DFT results

compound	space group	method	energy of formation [eV/atom]
Be2Zn3S4Te	R3m, #160	PET-OMAD-S (machine-learned potential)	-0.74
Cd2Zn5S4Se3	R3m, #160	PET-MAD-S 1.6 (machine-learned potential)	-0.88